Formula; System; Theory; Remark; Result
Ti–N bond scission by HCl(aq) in the TiF3-NHTi(OH)3 cluster model of an oxidized Ti nitride surface; 3 further explicit waters, etchant at 1 mol/L, its parts already together, a path on which the metal first binds the new group; ωB97M-V/C-PCM//B3LYP-D4; "this method missed its lab check; includes the metal's uptake of water; the metal may hold too few waters; forms with a further bridge, which can be much lower, were left out"; "G_rel of the reactant complex (RC) at 25 °C, with the infinitely separated reactants set to zero -105.3 kJ/mol; Gibbs free energy of the first transition state (Ti-Cl bond formation) relative to the separated reactants at 25 °C -78.9 kJ/mol; relative Gibbs energy ΔG of the intermediate (bond uncleaved, incoming non-water group bound to the metal, 25 °C, separated reactants as zero) -105.1 kJ/mol; ΔG of TS2 vs. separated reactants (Ti–N cleavage, 25 °C) -69.7 kJ/mol; ΔG of the product complex vs. separated reactants (25 °C) -162.3 kJ/mol"
the aqueous cleavage of the Ga-N bond of Ga(OH)2(H2O)-NHGa(OH)2(H2O) (a cluster model of GaN) by H2O2 (keeping its O-O bond); 3 further explicit waters, etchant at 1 mol/L, a path on which the metal first binds the new group; ωB97M-V/SMD//B3LYP-D4; "this method missed its lab check; includes the metal's uptake of water; the metal may hold too few waters; forms with a further bridge, which can be much lower, were left out"; "G_rel of the reactant complex (RC) at 25 °C, with the infinitely separated reactants set to zero -11.7 kJ/mol; relative Gibbs energy ΔG of the intermediate (bond uncleaved, incoming non-water group bound to the metal, 25 °C, separated reactants as zero) -6.9 kJ/mol; ΔG of the product complex vs. separated reactants (25 °C) -15.3 kJ/mol"